Computed values

With SCAN, we obtain for HfTi<sub>2</sub>S<sub>3</sub> (hafnium titanium sulfide) (P-62c, #190) a density of states within about 0.4 eV of the Fermi level of 0.211 states/eV per atom.
Calculations on intermetallic MoPd<sub>2</sub>Zn (I4/mmm, #139) with DFT (PBEsol) yield a density of states within about 0.4 eV of the Fermi level of 1.001 states/eV per atom, a shear modulus (Hill average) of 59.58 GPa, a Young's modulus (Hill average) of 163.4 GPa, a highest zone-centre vibration of the computed cell of 246.6 cm⁻¹ and a Poisson's ratio (Hill average) of 0.371.
Calculations on intermetallic Ta<sub>2</sub>HfAl<sub>9</sub> (Fmmm, #69) with optB88-vdW yield a density of states within about 0.4 eV of the Fermi level of 0.246 states/eV per atom.
With GAM, we obtain for CrRh2Pt (C2/m) (remark: doubtful) a density of states within about 0.4 eV of the Fermi level of 1.333 states/eV per atom, a spin polarisation near the Fermi level of 34.71 % and a largest spin moment on one atom of 2.884 μB.
Calculations on Y<sub>4</sub>MnFeZn<sub>2</sub>C<sub>2</sub> (I4/mmm, #139) with r2SCAN meta-GGA yield a density of states within about 0.4 eV of the Fermi level of 0.472 states/eV per atom, a spin polarisation near the Fermi level of -12.59 % and a largest spin moment on one atom of 2.693 μB.
With r2SCAN meta-GGA, we obtain for Pt<sub>5</sub>Se<sub>6</sub>Te<sub>4</sub> (P3m1, #156) a density of states within about 0.4 eV of the Fermi level of 0.310 states/eV per atom.
With PBEsol+SOC, we obtain for NbRhCo2Ni2 (Imm2) a density of states within about 0.4 eV of the Fermi level of 1.345 states/eV per atom, a largest spin moment on one atom of 1.282 μB and a largest orbital moment on one atom, in size of 0.066 μB.
Calculations on intermetallic PdCu<sub>3</sub> (R-3m, #166) with HISS yield a density of states within about 0.4 eV of the Fermi level of 0.223 states/eV per atom.
With optPBE-vdW, we obtain for Ni3Sn (P63/mmc) a density of states within about 0.4 eV of the Fermi level of 0.884 states/eV per atom.
Calculations on θ-TaN (P-6m2) with r2SCAN meta-GGA yield a density of states within about 0.4 eV of the Fermi level of 0.040 states/eV per atom, a shear modulus (Hill average) of 256.4 GPa, a Young's modulus (Hill average) of 621.9 GPa, an elastic constant C11 of 677.8 GPa, an elastic constant C12 of 214.0 GPa and an elastic constant C13 of 152.2 GPa. In the lab, TaN (hexagonal) shows a Young's modulus of 590 GPa.
With DFT-LDA, we obtain for HfTa<sub>2</sub>Nb<sub>3</sub>C<sub>6</sub> (hafnium tantalum niobium carbide) (P4mm, #99) a density of states within about 0.4 eV of the Fermi level of 0.343 states/eV per atom.
Calculations on Fe3RuSi4 (Im-3m) with DFT (PBEsol) (remark: doubtful: the average over energy may be far from the value at the Fermi level itself, and can even change the other way) yield a density of states within about 0.4 eV of the Fermi level of 0.379 states/eV per atom.
With r2SCAN meta-GGA, we obtain for Sn<sub>3</sub>Sb<sub>2</sub>Se<sub>6</sub> (P-31m, #162) a density of states within about 0.4 eV of the Fermi level of 0.139 states/eV per atom.
Calculations on intermetallic Nb<sub>4</sub>CuAl (I422, #97) with SCAN yield a density of states within about 0.4 eV of the Fermi level of 0.864 states/eV per atom.
With rVV10, we obtain for TiMo<sub>3</sub>Se<sub>2</sub>Te<sub>6</sub> (P3m1, #156) (uniaxially strained by -2% along [1-100]) a density of states within about 0.4 eV of the Fermi level of 0.355 states/eV per atom, an energy relative to the unstrained cell of 3.168 meV/atom and a uniaxial stress, positive in tension of -1.939 GPa.
With r2SCAN+D3(BJ), we obtain for In<sub>4</sub>AuSb<sub>2</sub>As<sub>3</sub> (Imm2, #44) a density of states within about 0.4 eV of the Fermi level of 0.401 states/eV per atom.
With HISS, we obtain for ZrTa<sub>2</sub>SiC<sub>2</sub> (P6<sub>3</sub>mc, #186) (keeping the ZrTa<sub>2</sub>AlC<sub>2</sub> lattice) a density of states within about 0.4 eV of the Fermi level of 0.298 states/eV per atom.
Calculations on Zr<sub>3</sub>CuAu<sub>2</sub>Ga<sub>3</sub>Sn<sub>3</sub> (P-1, #2) with optB88-vdW yield a density of states within about 0.4 eV of the Fermi level of 0.400 states/eV per atom.
Calculations on intermetallic TaSn (I4/mmm, #139) with r2SCAN meta-GGA yield a density of states within about 0.4 eV of the Fermi level of 0.654 states/eV per atom and a highest zone-centre vibration of the computed cell of 191.7 cm⁻¹.
Calculations on intermetallic Sc<sub>6</sub>Zn<sub>2</sub>HgAl<sub>3</sub> (Cmmm, #65) with TM (remark: doubtful: the cell isn't fully relaxed) yield a density of states within about 0.4 eV of the Fermi level of 0.628 states/eV per atom.
With DFT (PBEsol), we obtain for Ti2VC2Si (P3m1) a density of states within about 0.4 eV of the Fermi level of 0.352 states/eV per atom, a shear modulus (Hill average) of 152.0 GPa, a Young's modulus (Hill average) of 367.6 GPa, an elastic constant C11 of 387.6 GPa, an elastic constant C12 of 105.6 GPa and an elastic constant C13 of 132.0 GPa.
Calculations on Lu<sub>2</sub>TaNbSe<sub>8</sub> (lutetium tantalum niobium selenide) (C2, #5) with DFT-LDA yield a density of states within about 0.4 eV of the Fermi level of 0.132 states/eV per atom.
Calculations on Ta4Ni7Ir (C2/m) with DFT (PBEsol) yield a density of states within about 0.4 eV of the Fermi level of 0.976 states/eV per atom, a shear modulus (Hill average) of 84.33 GPa, a Young's modulus (Hill average) of 226.7 GPa, a highest zone-centre vibration of the computed cell of 252.1 cm⁻¹, an energy of mixing from TaIr2 and TaNi2 in the Cmmm structure of -16.02 meV/atom and a Poisson's ratio (Hill average) of 0.344.
Calculations on intermetallic CaAu<sub>3</sub>Ga<sub>2</sub> (Cmmm, #65) with vdW-DF3-opt2 yield a density of states within about 0.4 eV of the Fermi level of 0.357 states/eV per atom.
Calculations on intermetallic Pd<sub>3</sub>Zn (R-3m, #166) with r2SCAN+SOC yield a density of states within about 0.4 eV of the Fermi level of 0.829 states/eV per atom.
With r2SCAN meta-GGA, we obtain for intermetallic La<sub>4</sub>Au<sub>2</sub>Zn<sub>3</sub>Ag<sub>3</sub> (Fmm2, #42) a density of states within about 0.4 eV of the Fermi level of 0.707 states/eV per atom.
With DFT (PBEsol), we obtain for paramontroseite VO2 (Pnma) (+3.6% shear strain between [001] and [100]) a density of states within about 0.4 eV of the Fermi level of 0.514 states/eV per atom, a spin polarisation near the Fermi level of 85.62 %, a largest spin moment on one atom of 0.841 μB, an energy relative to the unstrained cell of 2.065 meV/atom and a shear stress of 1.757 GPa.
With DFT-LDA, we obtain for In2SnGeBi2 (Pm) a density of states within about 0.4 eV of the Fermi level of 0.525 states/eV per atom.
Calculations on SnSe<sub>2</sub> (tin selenide) (Pa-3, #205) with DFT-LDA (remark: doubtful) yield a density of states within about 0.4 eV of the Fermi level of 0.423 states/eV per atom.
Calculations on intermetallic Hf8CoRhZn2 (I4/mmm, #139) with r2SCAN+rVV10 yield a density of states within about 0.4 eV of the Fermi level of 0.579 states/eV per atom, a spin polarisation near the Fermi level of -6.34 % and a largest spin moment on one atom of 1.441 μB.
Calculations on intermetallic Ta<sub>3</sub>Ga<sub>4</sub> (Immm, #71) with GAM yield a density of states within about 0.4 eV of the Fermi level of 0.499 states/eV per atom.
Calculations on intermetallic YZrIr<sub>2</sub>Al (F222, #22) with r2SCAN+rVV10 yield a density of states within about 0.4 eV of the Fermi level of 0.668 states/eV per atom.